r²SCAN+rVV10 predicts that chair graphane (CH) has a net spin moment of 0.00 Bohr magnetons per atom. HSE06 predicts that the titanium vanadium molybdenum oxide TiV4MoO9 (#2) has a maximum magnetic moment on an individual atom of 1.96 μ_B and a μ0M of 0.00 T. r2SCAN predicts that the lithium magnesium chloride Li2MgCl4 (#227) has a rigidity modulus of 15 GPa and a Young's modulus E of 38 GPa. r2SCAN predicts that NdRuO3 (Pnma) has a density of 7.97 g cm⁻³. r2SCAN gives the niobium gallium germanide Nb2Ga5Ge (#115) a rigidity modulus of 59 GPa and a Young's modulus E of 153 GPa. r2SCAN predicts that Sc2GeO5 (#63) has an ε_inf of 3.89, a lowest zone-center optical phonon frequency of 96 1/cm and a highest Γ-point phonon frequency including LO–TO splitting of 845 1/cm. r2SCAN predicts that the lanthanum gallium nitride La3GaN (#74) has an E_form of -0.96 eV atom⁻¹. r²SCAN+U ΔSCF, scaled to measurement predicts that Sr2Ca3Si2N6 (C2/m) (remark: in a strongly distorted host) has an estimated energy of the first Ce³⁺ 4f–5d absorption band of 1.87 eV. r²SCAN+U predicts that MnSnO4 (Cmmm) has a rigidity modulus of 110 GPa and a Young's modulus E of 283 GPa. r2SCAN predicts that the nickel zinc boride Ni20Zn3B6 (#225) has a density of 8.49 g cm⁻³, a formation energy with respect to competing phases of -13 meV atom⁻¹, an E_coh of 4.91 eV atom⁻¹ and a total density of states (TDOS) at EF of 0.46 per eV per atom. r2SCAN gives the lithium vanadium molybdenum sulfide LiVMo2S6 (#193) an E_form of -1.12 eV atom⁻¹. r2SCAN gives Hf2C (Fd-3m) a density of 12.41 g cm⁻³, a formation energy with respect to competing phases of 8 meV atom⁻¹, an E_coh of 7.55 eV atom⁻¹ and a total density of states (TDOS) at EF of 0.32 per eV per atom. r²SCAN+D4 gives Nb5Sb9Se20 (#1) a V/N of 26.9 Å3/atom. r²SCAN+rVV10 gives ZnB2O4 (#148) a rigidity modulus of 101 GPa and a Young's modulus E of 265 GPa. r²SCAN+rVV10 predicts that HfGeSe (#129) has an incompressibility of 122 GPa. r2SCAN gives intermetallic KMn7Pt24 (#221) a density of 17.38 g cm⁻³, a formation energy with respect to competing phases of 92 meV atom⁻¹, an E_coh of 5.38 eV atom⁻¹ and a total density of states (TDOS) at EF of 0.80 per eV per atom.